Task: estimate the HSE06 result for MgAs2O6 (space group P-31m).
Answer: electronic part of the relative permittivity (εel) 3.36, refractive index n 1.83, n_max − n_min 0.196, sub-gap reflectivity R 0.086 and αel 9.41 Å³ per formula unit

Q: What does HSE06 give for InNbO4 (space group P2/c)?
A: The electronic part of the relative permittivity (εel) is 4.54, the refractive index n is 2.13, the n_max − n_min is 0.098, the sub-gap reflectivity R is 0.130 and the αel is 9.37 Å³ per formula unit.

Task: estimate the r²SCAN and HSE06 result for Ag2Cu(NO3)4 (space group P-1).
Answer: electronic part of the relative permittivity (εel) 2.80, lattice contribution to the static dielectric constant 4.06, refractive index n 1.67, n_max − n_min 0.066, sub-gap reflectivity R 0.063 and αel 21.3 Å³ per formula unit

Task: estimate the r2SCAN result for Ba3Sc2O5Te (space group P4/mmm).
Answer: electronic part of the relative permittivity (εel) 4.89, lattice contribution to the static dielectric constant 17.4, refractive index n 2.21, n_max − n_min 0.007, sub-gap reflectivity R 0.142 and αel 28.3 Å³ per formula unit